LiAg3Cl4 (P-43m), -1% biaxial strain in the (001) plane by GFN1-xTB (tight binding) => energy relative to the unstrained cell 0.254 meV/atom, mean in-plane stress, positive in tension -0.163 GPa
TiS3 (P21/m), +0.75% biaxial strain in the (001) plane by PBE+D3(BJ) => energy relative to the unstrained cell 0.812 meV/atom, mean in-plane stress, positive in tension 1.167 GPa
monoclinic In5GaSb6 (Pm, no. 6), ε = +2.4% along [010], all other strain components zero by PET-OMAD-S (machine-learned potential) => energy relative to the unstrained cell 4.405 meV/atom, uniaxial stress, positive in tension 1.757 GPa
monoclinic Ca2FeSbO6 (P21/m, no. 11), +4.5% equibiaxial strain in (100), other strain components zero by MACE-MPA-0 (machine-learned potential) (remark: not the ground state) => energy relative to the unstrained cell 47.62 meV/atom, mean in-plane stress, positive in tension 12.58 GPa
zincblende zinc telluride, ε_biax = +1.6% in the (001) plane by DFT (PBEsol) => energy relative to the unstrained cell 2.710 meV/atom, mean in-plane stress, positive in tension 1.009 GPa
tetragonal CaPbTe2 (P4/mmm, no. 123), ε_biax = +0.8% in the (001) plane by DFT (PBE) => energy relative to the unstrained cell 1.300 meV/atom, mean in-plane stress, positive in tension 0.767 GPa
tetragonal SrAl4 (I4/mmm, no. 139), ε_biax = +1.6% in the (100) plane by PET-MAD-S 1.6 (machine-learned potential) => energy relative to the unstrained cell 3.423 meV/atom, mean in-plane stress, positive in tension 1.565 GPa
InGa3Al2N6 (Cm), +2% uniaxial strain along [010] by MACE-MPA-0 (machine-learned potential) => energy relative to the unstrained cell 3.734 meV/atom, uniaxial stress, positive in tension 4.951 GPa
In2AsP (P3m1), +2% biaxial strain in the (0001) plane by DFT (PBEsol) => energy relative to the unstrained cell 8.170 meV/atom, mean in-plane stress, positive in tension 2.380 GPa
tetragonal Hg4MgSeTe4 (I-4, no. 82), under uniaxial strain of +1.5% in the [110] direction by DFT (r2SCAN) => energy relative to the unstrained cell 0.717 meV/atom, uniaxial stress, positive in tension 0.465 GPa
tetragonal ordered AlP0.4As0.6 (I-4m2, no. 119), under uniaxial strain of +1% in the [100] direction by DFT (PBEsol) => energy relative to the unstrained cell 0.729 meV/atom, uniaxial stress, positive in tension 1.097 GPa
tetragonal Co2HfSi2 (I4/mmm, no. 139), ε_biax = -3% in the (001) plane by MACE-MPA-0 (machine-learned potential) => energy relative to the unstrained cell 21.05 meV/atom, mean in-plane stress, positive in tension -8.747 GPa
orthorhombic CrNbS4 (Cmmm, no. 65), ε_biax = -0.75% in the (001) plane by PET-OMat-S (machine-learned potential) => energy relative to the unstrained cell 1.109 meV/atom, mean in-plane stress, positive in tension -1.258 GPa
WMoSi4 (P2), -3% biaxial strain in the (001) plane by revPBE (remark: doubtful: it includes the strain energy of another functional's geometry) => energy relative to the unstrained cell 60.15 meV/atom
monoclinic Y3Sc2InN6 (Cm, no. 8), ε_biax = -1% in the (001) plane by SevenNet-l3i5 (machine-learned potential) => energy relative to the unstrained cell 2.893 meV/atom, mean in-plane stress, positive in tension -3.469 GPa
AlIn3N4 (Cm), -2.25% biaxial strain in the (010) plane by DFT-LDA => energy relative to the unstrained cell 12.06 meV/atom, mean in-plane stress, positive in tension -5.990 GPa
rhombohedral ZnGeN2 (zinc germanium nitride) (R-3m, no. 166), ε_biax = +1.5% in the (10-10) plane by DFT (PBEsol) => energy relative to the unstrained cell 5.531 meV/atom, mean in-plane stress, positive in tension 5.995 GPa
rhombohedral ordered AlP0.5As0.5 (R3m, no. 160), under uniaxial strain of -1.5% in the [0001] direction by GFN1-xTB (tight binding) => energy relative to the unstrained cell 1.692 meV/atom, uniaxial stress, positive in tension -1.681 GPa
rhombohedral BiSbTe3 (R3m, no. 160), ε_biax = -0.75% in the (0001) plane by PBE+D3(BJ) => energy relative to the unstrained cell 0.783 meV/atom, mean in-plane stress, positive in tension -0.515 GPa
Zn3In2S6 (P3m1), +2.4% biaxial strain in the (0001) plane by PBE+D3(BJ) => energy relative to the unstrained cell 8.301 meV/atom, mean in-plane stress, positive in tension 2.470 GPa
orthorhombic Ga3P2N (Cmc21, no. 36), under uniaxial strain of +2.4% in the [001] direction by MACE-MPA-0 (machine-learned potential) => energy relative to the unstrained cell 4.395 meV/atom, uniaxial stress, positive in tension 3.371 GPa
W3MoSe8 (Pmm2), -2% biaxial strain in the (010) plane by GFN1-xTB (tight binding) => energy relative to the unstrained cell 9.178 meV/atom, mean in-plane stress, positive in tension -4.016 GPa
Mn3CoNi8 (P4/mmm), +3.38% shear strain between [001] and [100] by MEAM (force field) => energy relative to the unstrained cell 3.716 meV/atom, shear stress 3.128 GPa
hexagonal Ti2AlN (P63/mmc, no. 194), -3% equibiaxial strain in (0001), other strain components zero by PET-MAD-S 1.6 (machine-learned potential) => energy relative to the unstrained cell 23.64 meV/atom, mean in-plane stress, positive in tension -10.62 GPa